Calculated properties

MgLaCu2 (No. 194)
functional: GGA-PBEsol
density of states within about 0.4 eV of the Fermi level: 0.690 states/eV per atom

TaVSi4 (No. 123), superlattice, 1/1 stacking
functional: GGA-PBEsol
density of states within about 0.4 eV of the Fermi level: 0.348 states/eV per atom

PuGaSn (No. 191), superlattice, 1/1 stacking
functional: vdW-DF-cx
density of states within about 0.4 eV of the Fermi level: 1.845 states/eV per atom
spin polarisation near the Fermi level: 72.11 %
largest spin moment on one atom: 5.316 μB

hcp aluminum (No. 194)
functional: MVS
density of states within about 0.4 eV of the Fermi level: 0.361 states/eV per atom

aluminum monotelluride (No. 194)
functional: r2SCAN meta-GGA
density of states within about 0.4 eV of the Fermi level: 0.309 states/eV per atom

CrMoCN (No. 164)
functional: r2SCAN meta-GGA
density of states within about 0.4 eV of the Fermi level: 0.399 states/eV per atom

LaFeGe3 (No. 107)
functional: r2SCAN meta-GGA
density of states within about 0.4 eV of the Fermi level: 0.476 states/eV per atom

Hf2FeIr (No. 225)
functional: DFT-LDA
density of states within about 0.4 eV of the Fermi level: 0.668 states/eV per atom
spin polarisation near the Fermi level: 25.88 %
largest spin moment on one atom: 0.946 μB
magnetocrystalline anisotropy (positive for an easy axis): 0.000 meV/atom
magnetocrystalline anisotropy per volume (positive for an easy axis): 0.000 MJ/m³
orbital moment of the most magnetic element: 0.028 μB

BaSrNi2Zn2Si2Ge2 (No. 3), superlattice, 2/2 stacking
functional: r2SCAN meta-GGA
density of states within about 0.4 eV of the Fermi level: 0.471 states/eV per atom

titanium monosulfide (No. 187)
functional: PBEsol+SOC
density of states within about 0.4 eV of the Fermi level: 0.355 states/eV per atom

CoVSe3 (No. 11)
functional: LAK
density of states within about 0.4 eV of the Fermi level: 0.506 states/eV per atom

Gd2SbO2 (No. 139)
functional: OFR2
density of states within about 0.4 eV of the Fermi level: 0.147 states/eV per atom
spin polarisation near the Fermi level: -5.12 %
largest spin moment on one atom: 6.641 μB

Ta5Nb5Ru2 (No. 13), superlattice, 2/2 stacking
functional: r2SCAN meta-GGA
density of states within about 0.4 eV of the Fermi level: 0.710 states/eV per atom

Mn2FeGa (No. 123)
functional: HSE06 hybrid DFT
density of states within about 0.4 eV of the Fermi level: 0.421 states/eV per atom
spin polarisation near the Fermi level: -36.98 %
largest spin moment on one atom: 3.559 μB

W2HfVS8 (Pmm2), 1 + 1 superlattice
functional: r²SCAN+D3(BJ)
remark: doubtful: the average over energy may be far from the value at the Fermi level itself, and can even change the other way
density of states within about 0.4 eV of the Fermi level: 0.454 states/eV per atom

Ti2Co2SiGe (Pmc21), 4 + 4 superlattice
functional: r2SCAN meta-GGA
density of states within about 0.4 eV of the Fermi level: 0.707 states/eV per atom